First-principles data

At the DFT (PBEsol) level, strontium orthoborate (Sr3(BO3)2) (space group R-3c, No. 167) shows an area-weighted mean surface energy from the Wulff construction of 0.76 J/m2, a dominant facet family's share of the equilibrium crystal shape (ECS) area of 33 %, a flatness of the equilibrium crystal habit of 1.71, an elongation of the equilibrium morphology of 1, a particle sphericity from the Wulff construction of 0.90 and a formation energy of a 5-nanometer particle of -2.848 eV atom⁻¹. According to DFT (r2SCAN), Mo3VCuS8 (space group P2_1/c, No. 14) (face: (0 1 3)) has an area-weighted mean surface energy from the Wulff construction of 0.63 J/m2, a dominant facet family's share of the equilibrium crystal shape (ECS) area of 59 %, a flatness of the equilibrium crystal habit of 3.78, an elongation of the equilibrium morphology of 1.13, a particle sphericity from the Wulff construction of 0.69 and a formation energy of a 5-nanometer particle of -0.807 eV atom⁻¹.